Simulation summary

According to SevenNet-0 (machine-learned potential), a neutral Si vacancy (site 1 of 2) in Cu$_{2}$Si (P$\bar{6}$2m, No. 189) (27-atom cell, Si-rich) has a formation energy E$_{f}$ of 0.00 eV.

At the r2SCAN level, a neutral C vacancy (site 1 of 6) in ordered Ta$_{1.5}$Nb$_{0.5}$VC$_{3}$ (P3m1, No. 156) (48-atom cell, from the pure elements) shows a formation energy E$_{f}$ of 0.57 eV.

According to PET-OMat-S (machine-learned potential), a neutral Sb-on-Ga antisite in GaAl5As3Sb3 (Pm) (48-atom cell, from the pure elements) has a formation energy E$_{f}$ of 1.60 eV.

At the TM level, a neutral Au vacancy in PtPdAuBi (F$\bar{4}$3m, No. 216) (32-atom cell, from the pure elements) (remark: doubtful: it includes the strain energy of another functional's geometry) shows a formation energy E$_{f}$ of 1.04 eV.